Computed values

[RPBE] chromium gallium carbide (P6_3/mmc, hexagonal), (10-10) facet: non-dissociative N2 adsorption energy with the RPBE functional = -0.37 eV
[RPBE] Ca3RhGa3 (C2/m, monoclinic), (20-1) facet: non-dissociative N2 adsorption energy with the RPBE functional = -0.14 eV
[RPBE] TiAl2 (Cmmm, orthorhombic), (131) facet: non-dissociative N2 adsorption energy with the RPBE functional = -0.55 eV
[RPBE] Y7In3N2 (Cmmm), (010) surface: non-dissociative N2 adsorption energy with the RPBE functional = -0.29 eV
[RPBE] alpha-molybdenum digermanide, (102) facet: non-dissociative N2 adsorption energy with the RPBE functional = -0.17 eV
[RPBE] ZrNbRh6 (P6_3/mmc, hexagonal), (0001) facet: non-dissociative N2 adsorption energy with the RPBE functional = -0.33 eV
[RPBE] YAl2Ge2 (P-3m1), (10-12) surface: non-dissociative N2 adsorption energy with the RPBE functional = -0.20 eV
[RPBE] NbRh (P4/mmm, tetragonal), (101) facet: non-dissociative N2 adsorption energy with the RPBE functional = -0.67 eV